Computed values

## diffusive transport of molybdenum along the Σ3[1-10](111) symmetric tilt GB in rhodium (fcc)
RPBE results
remark: the same calculation in r2SCAN missed its lab check
ΔE_sub of Mo relative to the most stable Mo state there: 0.00 eV
excess energy of the Mo_Rh–V_Rh defect complex over the most favorable Mo state there: 1.38 eV

## Mo diffusion in bulk fcc Ir
r2SCAN meta-GGA results
remark: this method missed its lab check
ΔE_sub of Mo relative to the most stable Mo state there: 0.00 eV
excess energy of the Mo_Ir–V_Ir defect complex over the most favorable Mo state there: 1.59 eV

## Mo diffusion along the coincidence interface of Ru(0001) with Si-terminated 3C-SiC(111), matched at 4:3 surface cells, rotated by 30°, SiC strained by 1.4% and 1.4%
r2SCAN meta-GGA results
remark: this method missed its lab check; an idealized interface
ΔE_sub of Mo relative to the most stable Mo state there: 0.00 eV
excess energy of the Mo_Ru–V_Ru defect complex over the most favorable Mo state there: 2.00 eV